PBEsol + transition-state theory with r2SCAN vibrations predicts that paired Hf and Si vacancies in hafnium monosilicide (Pnma) (remark: the same calculation in r2SCAN missed its lab check on diffusion in compounds) has a log10 of the defect diffusion coefficient along the b axis in cm²/s at 300 °C of -16.2.

scalar-relativistic r2SCAN predicts that an isolated neutral Ti–Rb atom pair (lowest state found, head-on (180° c.m. scattering), c.m. energies) (remark: not checked against measurements; r2SCAN's free Ti atom has a configuration that isn't the lowest in CCSD(T)) has a distance of closest approach r_0 at E = 1 eV of 2.244 Å, a distance of closest approach r_0 at E = 3 eV of 1.972 Å, a distance of closest approach r_0 at E = 10 eV of 1.664 Å, a distance of closest approach r_0 at E = 30 eV of 1.379 Å and a distance of closest approach r_0 at E = 100 eV of 1.067 Å.

r2SCAN on r2SCAN+rVV10 geometries predicts that reacted AlMe2(OiPr) (split into C4H10AlO (on Ru) and CH3 (on Ru)) on pristine Ru(0001) (0.99 nm⁻² coverage) (remark: other products may be lower) has an adsorbate-modified work function of 4.14 eV.

GGA-PBEsol predicts that the Σ31 (51-60) twin boundary in WC-type TaN (remark: not checked against measurements; a lower structure may exist) has an interfacial energy of the grain boundary of 2.525 J m⁻².

HSE06 on r2SCAN geometries predicts that an O atom (bonded to 1 In and 3 Zn at 1.92 to 2.22 Å) in InGaZnO4 in the amorphous phase (non-defective cell, melt-quench realization 8) (remark: such values missed their lab check; a learned potential made the glass; the sign means little, as η is near 1) has a ¹⁷O NMR quadrupolar coupling parameter C_Q of -2.68 MHz.

ωB97M-V/SMD//B3LYP-D4 predicts that the third intermediate in the aqueous cleavage of the Si-O bond of Si(OH)F2-OSiH3 (a cluster model of SiO2) by F⁻ with NH4⁺ (3 further explicit waters, etchant at 1 mol/L, its parts already together, associative path; at this point: adduct) has a Wiberg index of the scissile Si–O bond to the leaving group of 0.31, a q_IAO(central Si) of 1.94 e and a leaving-oxygen IAO charge of -0.84 e.

r2SCAN+rVV10//rev-vdW-DF2 gives the surface reaction cyclo[CH(O)CH2CH2CHCHCH](ads) → chd(ads) + O(ads) on Mo(110) (chd: 1,3-cyclohexadiene) (remark: the same calculation in rev-vdW-DF2 missed its lab check) an activation energy from the adsorbed reactant of 0.39 eV.

r2SCAN-D4//ωB97X-D3(BJ) gives the gas-phase dissociative electron attachment e⁻ + CrO2HEt → Cr(O)HEt + O⁻ (remark: not checked against measurements; the double hybrid and the other functionals disagree) a thermochemical threshold E_th(0 K) of 4.30 eV.

r2SCAN on r2SCAN+rVV10 geometries predicts that a surface O atom (bonded to H and 2 Al, and to Ge of the adsorbate; donating 2 H bonds to O; 0.1 Å above the adsorbate-free surface's top heavy atom) beside intact adsorbed GeH2 on hydroxylated α-Al2O3(0001) termination with 15.3 μ-OH/nm² (0.73 nm⁻² coverage) has a ground-state q_Bader(O) of -1.46 e and a Bader charge on core-ionised O, counting the hole's positive charge of -0.94 e.

HSE predicts that isolated Ti adatom on an unsupported 1T-HfS2 monolayer (remark: such values missed their lab check) has a transition level ε(+/2+) measured from the VBM of 1.10 eV, a transition level ε(+/2+) measured down from the CBM of 1.08 eV, a (+2/+1) transition level referenced to vacuum of -5.96 eV, a transition level ε(0/+) measured from the VBM of 1.76 eV, a transition level ε(0/+) measured down from the CBM of 0.42 eV and a (+1/0) transition level referenced to vacuum of -5.29 eV.

ωB97M-V//PBE0-D3(BJ) gives the gas-phase reaction Zr(MeCp)(NEtMe)3 → Zr(MeCp)(NEtMe)2 + NEtMe (remark: not checked against measurements) a bond dissociation enthalpy, ΔH_298 of 346.7 kJ/mol, a ΔG (298 K, 1 bar) of 282 kJ/mol, a ΔG (500 K, 1 bar) of 239 kJ/mol and a ΔG (700 K, 1 bar) of 197 kJ/mol.

r²SCAN predicts that a Zn atom (with a share of the trapped electrons; neighbours O at 1.93, 2.00 and 2.08 Å; nearest metal In at 2.52 Å; 1.8 Å from the defect) at an O vacancy holding one H (charge -1; as H on metal; the missing O was bonded to 1 In, 1 Ga and 1 Zn; nearest metals Zn at 1.8 Å, In at 1.8 Å, In at 2.8 Å, In at 2.9 Å and Ga at 3.1 Å) in amorphous mixed oxide of indium, gallium and zinc in the atomic proportions 4:2:3 (remark: such values missed their lab check; a learned potential made the glass; metals trap two of the electrons, and in HSE06 such forms are almost never as stable as charge +1) has a ⁶⁷Zn quadrupolar coupling constant C_Q of 15.9 MHz and a quadrupole asymmetry parameter η of 0.49.

PBE0-D3(BJ)//ωB97X-D3(BJ) gives the gas-phase ion-pair formation e⁻ + ReO2Cl → ReO2⁺ + Cl⁻ + e⁻ (remark: not checked against measurements; a ground state's spin is unsure) a thermochemical threshold E_th(0 K) of 10.45 eV.

CCSD(T)//ωB97X-D3(BJ) gives the gas-phase ion-pair formation e⁻ + GaMe2Et → GaMeEt⁺ + CH3⁻ + e⁻ (remark: not checked against measurements) a thermochemical threshold E_th(0 K) of 9.08 eV.

r²SCAN predicts that Ru at the Mo/α-Al2O3 coincidence phase boundary, (110) plane of Mo against the Al-terminated (0001) plane of α-Al2O3 (substituting at the most open Mo lattice site, areal density one solute per 0.77 nm², 11:4 cell matching, rotation angle 7.1°, Al2O3 in-plane strains of 2.4% and -3.9%) (remark: not checked against measurements; an idealized interface, with no sites tried inside the Al2O3; the cell's two interfaces act on each other across the thin layer) has an energy change on moving the solute from a substitutional site in bulk Mo to the segregation site of -0.30 eV.

r2SCAN+rVV10 on rev-vdW-DF2 geometries gives an ordered monolayer of the thiol C8H18S (R-SH → RS* + ½ H2, R = octyl) on pristine Cu(111) (coverage 5.21 molecules nm⁻², 2 per surface cell) (remark: not checked against measurements; without the metal adatoms that real thiolates bind) a grafting energy per molecule from the vapour onto the ungrafted surface (favourable when negative) of -1.92 eV.

ωB97M-V/SMD//B3LYP-D4 with 12 explicit outer waters plus a DLPNO-CCSD(T) correction found without them gives the reaction [BF2(OH)2]⁻(aq) ⇌ [BOF2(OH)]²⁻(aq) + H⁺(aq) (remark: the same calculation in ωB97M-V/SMD missed its lab check; the method's mean absolute error on like measurements is 1.9 log units) a pKa value at 25 °C of 18.9.

r2SCAN+rVV10//rev-vdW-DF2 gives the reaction HCHO* → CH2* + O* on Al/Ni-terminated NiAl(110) (remark: not checked against measurements) an energy change of the surface reaction, each species adsorbed on its own of -0.58 eV.

r2SCAN + SOC + Boltzmann transport with a constant mean free path gives BaNiSn3 (I4mm) (crystal structure from r2SCAN) (remark: the same calculation in r2SCAN missed its lab check) a single-band carrier concentration at 295 K from the absolute value of the mean R_H of 4.73 ×10²² cm⁻³ and a Hall mobility per nanometre of carrier mean free path (T = 295 K) of 0.627 cm²/(V s).

ωB97X-D3(BJ) gives the transition state for the gas-phase abstraction reaction PtCl2(CO)2 + SiCl3 → PtCl(CO)2 + SiCl4 (via the spin-doublet route) an imaginary frequency magnitude of 83 cm⁻¹, a length of the additional Pt-Si bond between the two reactants of 2.38 Å, a MBO(Pt–Si) for the additional bond between reactants 1 and 2 of 0.64, a Hirshfeld charge of the first reactant fragment of 0.13 e and a spin density summed over the first reactant's atoms of 0.88.

transition-state theory on rev-vdW-DF2//r2SCAN+rVV10 (no better than guessing on published processes) gives the initial uptake of AsH3 with no inhibitor on bare Si(100), with buckled dimers (p(2×2)) versus methylated amorphous SiO2 (a model of SiOCH), with 2.8 Si-CH3 and 1.4 OH per nm² (partial pressure of the precursor: 10 Pa) (remark: this method missed its lab check on sticking probabilities; first steps on ideal surfaces, not a film's selectivity; one patch of a glass that a learned potential made; the limits are for a further step that takes 1 s or no time; the slab may have a lower form; this approach missed its lab check on selectivity) a lower bound for the base-10 logarithm of the ratio of uptake rates on clean, unterminated Si versus SiOCH at 400 °C of 17.5, a lower bound for the base-10 logarithm of the ratio of uptake rates on clean, unterminated Si versus SiOCH at 500 °C of 13.6, a lower bound for the base-10 logarithm of the ratio of uptake rates on clean, unterminated Si versus SiOCH at 600 °C of 10.6, an upper limit of log10 selectivity (ratio of uptake rates) for bare Si over SiOCH at 400 °C of 19.2, an upper limit of log10 selectivity (ratio of uptake rates) for bare Si over SiOCH at 500 °C of 17.1 and an upper limit of log10 selectivity (ratio of uptake rates) for bare Si over SiOCH at 600 °C of 15.4.

optB88-vdW//rev-vdW-DF2 predicts that CO on Si-terminated NbSi2(10-12) (remark: the same calculation in rev-vdW-DF2 missed its lab check) has an energy of adsorption (negative = exothermic) of -1.37 eV and an E_f [CH4(g)/H2O(g)/H2(g) reference] of 1.26 eV.

scalar-relativistic CCSD(T) gives an isolated neutral Zr–I atom pair (lowest state found, head-on (180° c.m. scattering), c.m. energies) (remark: not checked against measurements; less sure, as one determinant describes the pair poorly) a distance of closest approach r_0 at E = 1 eV of 2.065 Å, a distance of closest approach r_0 at E = 3 eV of 1.984 Å, a distance of closest approach r_0 at E = 10 eV of 1.810 Å and a distance of closest approach r_0 at E = 100 eV of 1.258 Å.

scalar-relativistic r2SCAN gives an isolated pair of neutral Y and Ru atoms (lowest electronic state found, positive if the Ru end is positive) a dipole moment at R = 0.7 Å of -3.39 D, a dipole moment at R = 0.8 Å of -1.77 D, a dipole moment at R = 0.9 Å of -1.66 D, a dipole moment at R = 1 Å of -2.35 D, a dipole moment at R = 1.1 Å of -3.04 D and a dipole moment at R = 1.2 Å of -3.52 D.